{"compound": "AlN", "system": "Sc on the Al site neighboring Li on the Al site, charge 0, spin 1, about Cs symmetry, nucleus: N with 4 Al at 1.88 to 1.90 Å, 2.92 Å from the atom with the most spin, mean of 2 alike", "method": "PBEsol on HSE06 geometries", "isotropic ¹⁴N hyperfine coupling a [MHz]": 0.84, "axial ¹⁴N hyperfine coupling b (A∥ = a + 2b) [MHz]": 1.37, "quadrupole coupling eQVzz/h of ¹⁴N [MHz]": 0.17, "net spin on the atom (in its Voronoi cell) [electrons]": 0.050}
{"compound": "the reaction AlH(CH3)2* + Ti(CH3)Cl3* → AlH(CH3)2Cl* + Ti(CH3)Cl2* on Al-terminated Al3Ti(110)", "method": "r²SCAN+rVV10//rev-vdW-DF2", "remark": "the same calculation in rev-vdW-DF2 missed its lab check; may include the slab's own magnetism", "activation barrier from the separately adsorbed reactants [eV]": 0.50}